Calculated properties

| crystal | symmetry | functional | result |
|---|---|---|---|
| LaPt2In5 | Immm, no. 71 | r²SCAN | (ρλ)_max (worst transport axis) 26.4 ×10⁻¹⁶ Ω m² |
| VW4Mo2 | P-1, no. 2 | r²SCAN | cell volume per atom 15 Å³/atom |
| Na3VP3O9N | P213 | r2SCAN+U | local magnetic moment on V 1.56 μB |
| Zr4BiSb | I4mm, no. 107 | r²SCAN | 400–700 nm absorption cross section per volume of a sphere in water in the small-particle limit 17 μm²/μm³; 700–1350 nm absorption cross section per volume of a sphere in water in the small-particle limit 5.4 μm²/μm³ |